First-principles data

trigonal In$_4$TeSe$_2$S (P3m1), V$_{\mathrm{In}}$[0] defect (site 1 of 4), 32-atom cell by WC (remark: doubtful) => net spin magnetic moment per cell 0.215 μB, largest local spin magnetic moment μ$_{spin}$ 0.023 μB
(100)-oriented tetragonal ZrLi surface (P4/nmm), 9.0 Å film by DFT (r2SCAN) => calculated bandgap 0.00 eV
Sb4Se3Te3 (Pm), sheet, 2 layers by r2SCAN+D3(BJ) => average distance from each atom to its closest neighbor 2.842 Å, thickness t measured between outermost atomic centres 17.40 Å, average layer spacing d$_{avg}$ 10.04 Å
cubic AlIn$_3$ (Pm$\bar{3}$m) by rSCAN (remark: doubtful) => mean density of states in a window of roughly ±0.4 eV centred on E$_F$ 0.466 states/eV per atom
cubic BaSnO$_3$ (Pm$\bar{3}$m), Nb$_{\mathrm{Sn}}$ defect, 1 in 8 by PET-OMat-S (machine-learned potential) => energy of substitution -3.86 eV
Ga2AlN2P (Cm), Si substituting for Ga (site 2 of 4), 1 in 8 by DFT-PBE => a 18.73 Å, b lattice parameter 3.391 Å, lattice parameter c 5.921 Å, mean distance between the dopant and its 4 nearest neighbours 1.936 Å, relative variation of the volume per atom 2.932 %
(010)-oriented orthorhombic PtSi surface, 5.4 Å film by DFT-PBEsol (remark: doubtful) => mean density of states in a window of roughly ±0.2 eV centred on E$_F$ 0.394 states/eV per atom
monoclinic ScIn$_3$O$_6$ (Pc) by SCAN (remark: doubtful) => hole eff. mass (directional harmonic avg.) 1.678 m_e
In4Al3GaS4Se4 (Pm) by PBE+D3(BJ) => average distance from Ga to its 4 nearest neighbors 2.488 Å, average distance from Al to its 4 nearest neighbors 2.470 Å
W2Mo2S5Se3 (Cm), sheet, 2 layers by HSE06@PBE => calculated bandgap 1.48 eV
rhombohedral Ti$_2$Pt$_2$GeSi (R3m) by DFT-PBEsol => bulk modulus K 174 GPa
orthorhombic In$_3$AlSb$_2$As$_2$ (Pmm2) by AM05 => volume per atom 30.3 Å³/atom